At the DFT (PBEsol) level, orthorhombic Mo3NbTi2 in Cmmm (+1.2% biaxial strain in the (001) plane) shows a density of states within about 0.2 eV of the Fermi level of 1.034 states/eV per atom, an energy relative to the unstrained cell of 3.175 meV/atom and a mean in-plane stress, positive in tension of 2.938 GPa.

At the DFT (PBE) level, orthorhombic Ga2CrB2 in Imm2 shows a volume of 12 Å³/atom.

At the DFT (PBE) level, CuCoO2 in P4/mmm (remark: not the ground state) shows a magnetic moment of 0.0 μB/atom.

According to DFT (PBEsol), orthorhombic TaBiBa2O6 in Pmm2 has a volume of 17 Å³/atom.